DFT results

DFT (PBEsol) predicts that Ga₆P₂AsSb₃ (Pm, no. 6) (under biaxial strain of -0.8% in the (001) plane) has a largest P–ligand distance in the first coordination shell of 2.442 Å and a lattice strain perpendicular to the (001) planes of 0.389 %.
DFT (PBEsol) predicts that MoFeP (Pnma, no. 62) (+0.5% axial strain in the [001] direction) has a largest P–ligand distance in the first coordination shell of 2.571 Å and an average strain perpendicular to the loading direction of -0.137 %.
PBE+D3(BJ) predicts that P (phosphorus) (Cmce, no. 64) (under biaxial strain of +0.8% in the (010) plane) has a largest P–ligand distance in the first coordination shell of 2.252 Å and a lattice strain perpendicular to the (010) planes of -0.038 %.
DFT (PBE) predicts that Al₇InN₄P₄ (Cm, no. 8) (under biaxial strain of +1% in the (010) plane) has a largest P–ligand distance in the first coordination shell of 2.441 Å and a lattice strain perpendicular to the (010) planes of -0.608 %.
DFT (PBE) gives ordered AlP₀.₈₇₅As₀.₁₂₅ (Pmm2, no. 25) (+2% axial strain in the [010] direction) a largest P–ligand distance in the first coordination shell of 2.412 Å and an average strain perpendicular to the loading direction of -0.504 %.
DFT (PBE) predicts that In4PAs3 (Pmm2) (+2.4% biaxial strain in the (001) plane) has a largest P–ligand distance in the first coordination shell of 2.633 Å and a lattice strain perpendicular to the (001) planes of -2.669 %.
DFT (PBEsol) gives TaCrP₈ (C2, no. 5) (under biaxial strain of +1% in the (001) plane) a largest P–ligand distance in the first coordination shell of 2.480 Å and a lattice strain perpendicular to the (001) planes of -0.392 %.
DFT (PBEsol) predicts that Ba₂Fe₄P₃Br₃ (Amm2, no. 38) (+1.5% axial strain in the [100] direction) has a largest P–ligand distance in the first coordination shell of 2.302 Å and an average strain perpendicular to the loading direction of -0.576 %.